Q: What does SCAN give for a (100)-oriented tetragonal lithium zinc phosphate surface in I-4 (11.8-Å-thick slab) (remark: doubtful: it includes the strain energy of another functional's geometry)?
A: The surface energy γ is 0.75 J/m^2.

Q: What does MS0 give for a (11-20)-oriented hexagonal Ga1 La1 Ni1 surface in P63/mmc (8.5-Å-thick slab) (remark: doubtful: it includes the strain energy of another functional's geometry)?
A: The surface energy γ is 1.20 J/m^2.

Task: estimate the LDA result for a (110)-oriented orthorhombic Al2 Ba1 Sr1 surface in Cmcm (13.1-Å-thick slab).
Answer: surface energy γ 0.83 J/m^2

Q: What does GGA-PBEsol give for a (001)-oriented orthorhombic Mo1 Ta5 W6 surface in Immm (6.8-Å-thick slab)?
A: The surface energy γ is 3.33 J/m^2.

Q: What does MACE-MPA-0 (machine-learned potential) give for a (001)-oriented monoclinic bismuth oxyselenide surface in C2/c (11.5-Å-thick slab)?
A: The surface energy γ is 0.40 J/m^2.

Task: estimate the r²SCAN+SOC result for the (10-11) surface of YSi2 in P6/mmm (10.4 Å film) (remark: doubtful: it includes the strain energy of another functional's geometry).
Answer: surface energy γ 0.61 J/m^2

Q: What does HSE06 give for the (010) surface of TaNb2W2Mo in Cmmm (11.4 Å film) (remark: doubtful: it includes the strain energy of another functional's geometry)?
A: The surface energy γ is 2.89 J/m^2.

Task: estimate the r²SCAN+D3(BJ) result for a (010)-oriented orthorhombic As3 Ga5 P1 Sb1 surface in Imm2 (6.1-Å-thick slab) (remark: doubtful: it includes the strain energy of another functional's geometry).
Answer: surface energy γ 0.87 J/m^2

Task: estimate the optPBE-vdW result for a (110)-oriented tetragonal Hf2 Nb2 Zn1 surface in I4/mmm (9.4-Å-thick slab).
Answer: surface energy γ 1.91 J/m^2

Q: What does GGA-PBEsol give for a (110)-oriented tetragonal Nb3 Ta2 Zr1 surface in P4/mmm (7.0-Å-thick slab)?
A: The surface energy γ is 2.22 J/m^2.

Task: estimate the PET-OMAD-S (machine-learned potential) result for a (110)-oriented tetragonal Mg4 Rh5 Zn1 surface in P4/mmm (4.3-Å-thick slab).
Answer: surface energy γ 1.59 J/m^2

Q: What does GGA-PBEsol give for a (100)-oriented tetragonal Ni2 P2 Yb1 surface in I4/mmm (5.8-Å-thick slab)?
A: The surface energy γ is 1.69 J/m^2.

Task: estimate the HSE06 result for the (11-20) surface of Mo2CrRuN4 in P3m1 (4.2 Å film) (remark: doubtful: it includes the strain energy of another functional's geometry).
Answer: surface energy γ 2.21 J/m^2

Q: What does LDA give for a (110)-oriented cubic Al1 Cu1 Fe1 Ti1 surface in F-43m (16.6-Å-thick slab) (remark: doubtful: it includes the strain energy of another functional's geometry)?
A: The surface energy γ is 2.25 J/m^2.

Task: estimate the MACE-MPA-0 (machine-learned potential) result for a (110)-oriented tetragonal Ag1 Co1 Hf4 surface in P4/mmm (8.9-Å-thick slab).
Answer: surface energy γ 1.67 J/m^2

Task: estimate the PET-OMAD-S (machine-learned potential) result for a (100)-oriented orthorhombic Nb2 O8 Ti1 W1 surface in Cmmm (10.2-Å-thick slab).
Answer: surface energy γ 0.98 J/m^2